DFT results

Formula & Symmetry & Theory & Shear modulus [GPa] & Young's modulus [GPa] & Poisson ratio & Density [g/cm³] & Hydrostatic bulk modulus [GPa] & Universal anisotropy index & experiment \\
\hline
SrLa$_{5}$Ag$_{6}$ & #65 & DFT (r2SCAN) & 18.6 & 49.8 & 0.34 & 7.06 & 50.7 & 0.18 & - \\
Ca$_{3}$Ga$_{2}$ & #127 & DFT (r2SCAN) & 21.2 & 52.9 & 0.25 & 3.07 & 34.5 & 1.2 & - \\
Ag$_{5}$Au$_{5}$Zn$_{2}$ & #12 & DFT (r2SCAN) & 24.3 & 68.4 & 0.41 & 13.6 & 121 & 2.4 & - \\
Sr$_{2}$SeF$_{2}$ & #139 & DFT (r2SCAN) & 25.6 & 66.5 & 0.30 & 4.71 & 55.3 & 1.1 & - \\
Sr$_{2}$NiRhSn$_{4}$ & #38 & DFT (r2SCAN) & 29.6 & 76.2 & 0.29 & 6.96 & 56.8 & 0.84 & - \\
melilite-type Sr$_{2}$ZnGe$_{2}$OS$_{6}$ & - & DFT (r2SCAN) & 25.5 & 65.3 & 0.28 & 3.57 & 49.4 & 0.11 & density = 3.588 g/cm³ (tetragonal, X-ray density) \\
Sr2Rh3PdGa4 & P-4m2 & DFT (r2SCAN) & 32.5 & 88.3 & 0.36 & 7.56 & 103 & 0.19 & - \\
Ti4Ni2In5 & P2/m & DFT (r2SCAN) & 62.5 & 156 & 0.25 & 7.40 & 103 & 0.10 & - \\
SrCa$_{2}$Ge$_{4}$ & #71 & DFT (r2SCAN) & 32.2 & 79.1 & 0.23 & 4.36 & 48.1 & 0.20 & - \\
KBS$_{4}$O$_{14}$ & #9 & DFT (r2SCAN) & 6.9 & 17.4 & 0.27 & 2.29 & 12.2 & 0.39 & - \\
Nb$_{5}$O$_{9}$ & #2 & DFT (r2SCAN) & 76.9 & 204 & 0.32 & 6.09 & 189 & 0.89 & - \\
AgZn$_{2}$InS$_{4}$ & #121 & DFT (r2SCAN) & 23.5 & 63.3 & 0.35 & 4.56 & 69.0 & 0.89 & - \\
ScSbO$_{4}$ & #65 & DFT (r2SCAN) & 100 & 256 & 0.28 & 5.38 & 186 & 1.8 & - \\
Y2Pt12Si7 & P-3 & DFT (r2SCAN) & 60.9 & 166 & 0.36 & 13.6 & 197 & 0.17 & - \\
NbCo$_{2}$Al$_{3}$ & #123 & DFT (r2SCAN) & 111 & 272 & 0.23 & 6.15 & 166 & 0.26 & - \\
MgTi$_{8}$O$_{16}$ & #1 & r2SCAN+U & 70.5 & 183 & 0.30 & 4.07 & 140 & 0.78 & - \\